Computed values

Ag2SeO3 (P21/c, No. 14); r2SCAN; K/G 5.42; compressional wave velocity 2.95 km s⁻¹; transverse wave speed cT 1.13 km s⁻¹; average sound velocity 1.29 km s⁻¹; Debye characteristic temperature 157 K; glass limit of κ_lat 0.49 W/mK
YVFe11 (Imm2, No. 44); r2SCAN; resistivity–mean free path product along the worst axis 23.5 ×10⁻¹⁶ Ω m²; current spin polarisation P 60 %
Ba2CuTeO6 (I4/mmm, No. 139); r2SCAN shifted to the HSE06 gap; direct absorption edge (α = 1 μm⁻¹) 3.14 eV; calculated offset of the absorption onset above the band gap 0.17 eV; direct absorption edge (α = 10 μm⁻¹) 3.22 eV; α_direct at λ = 589 nm 0.00 per μm; ideal solar cell efficiency for a 0.5 μm thick absorber with direct absorption only 3.1 %
Fe9O10 (P-1, No. 2); r2SCAN+U; conduction-band effective mass at 22° from the a axis 29 m₀; electron effective mass along a direction 27° from the reciprocal axis c* 31 m₀
LaPdCuAl5 (Imm2, No. 44); r2SCAN; R at λ = 450 nm 60 %; R at λ = 550 nm 62 %; R at λ = 633 nm 60 %; R at λ = 650 nm 60 %
Zr4InGeC2 (P-6m2, No. 187); r2SCAN; resistivity–mean free path product along the worst axis 30.7 ×10⁻¹⁶ Ω m²
Cs2Bi2Ga2O7 (P-3m1); r2SCAN; electron effective mass m* 0.88 m₀
Zr3CoIr2Al3 (P-62m); r2SCAN; average cobalt spin moment with its induced spin polarisation included 0.48 μB